DFT results

Within LAK on r2SCAN geometries, an O atom (bonded to 3 In; 3.31 Å from the defect) at an O vacancy (charge +2; the missing O was bonded to 1 In and 2 Ga; nearest metals Ga at 2.6 Å, In at 2.7 Å, In at 2.9 Å, Ga at 2.9 Å and Ga at 3.5 Å) in amorphous InGaO_x (In/Ga = 2/1) (remark: such values missed their lab check; a learned potential made the glass; includes a lasting rearrangement of the glass) is found to have a quadrupole coupling C_Q of ¹⁷O of 4.77 MHz. The band of the symmetric Mo-Cl stretch of Cl bonded to Cu and Mo (one mode per cell) at the reacting site after the step MoO2Cl2 → MoOCl2* + O* on clean (111) surface of copper (0.9 nm² per periodic cell) was studied in rev-vdW-DF2 (remark: such values missed their lab check in r2SCAN+rVV10; the product may have lower forms), where its harmonic wavenumber equals 332 cm-1.